{"compound": "monoclinic aluminum bromide", "space_group": "P21/c, monoclinic", "method": "rev-vdW-DF2", "remark": "not checked against measurements", "enthalpy of formation (from solid Al and Br₂ gas) [eV/atom]": -1.33}
{"compound": "deposition of RuAl6(s) from Ru(CO)5(g) and 6 Al(C2H5)3(g), releasing 9 C2H4(g), 9 C2H6(g) and 5 CO(g)", "method": "CCSD(T) with measured sublimation enthalpies and rev-vdW-DF2's formation energy of the solid", "ΔrH(298 K) [eV]": 0.41}
{"compound": "Ni-doped, O-deficient tetragonal ZrO2 (P42/nmc) with Ni on 3.12% of cation sites and compensating vacancies on 1.56% of O sites", "system": "cell and ions relaxed to zero stress, single Zr31NiO63 SQS cell", "method": "DFT (PBEsol)", "remark": "the same calculation in r2SCAN+rVV10 missed its lab check", "energy relative to the polar orthorhombic Pca2_1 phase [meV per formula unit]": 18.3}
{"compound": "the aqueous cleavage of the Ga-O bond of Ga(OH)2(H2O)-OSn(OH)3 (a cluster model of an oxide of In, Ga, Zn or Sn, such as IGZO or ITO) by H3PO4", "system": "3 further explicit waters, etchant at 1 mol/L, a path on which the metal first binds the new group", "method": "B3LYP-D4/C-PCM", "remark": "this method missed its lab check; rough, as its top isn't a saddle; the metal has fewer neighbors than in many solids, so may react far more easily than its film; the metal may hold too few waters; ωB97M-V's barriers on metals are below measured ones; forms with a further bridge, which can be much lower, were left out", "G(top) − G(bottom) at 25 °C for the two points that set the ωB97M-V barrier [kJ/mol]": 33.6}